r2SCAN+rVV10 gives the clean Pt(111) surface after uptake of 1.2 Cl atoms/nm² (in-plane supercell area: 0.80 nm2) (remark: from a provisional projection; r2SCAN+rVV10's magnetism here may be an artefact) a bond-averaged Cl–Pt ICOHP for added Cl with 3-fold Pt coordination in an fcc hollow of -1.69 eV and an average ICOBI-derived bond order between an added Cl atom in an fcc hollow and its 3 bonded Pt neighbors of 0.24.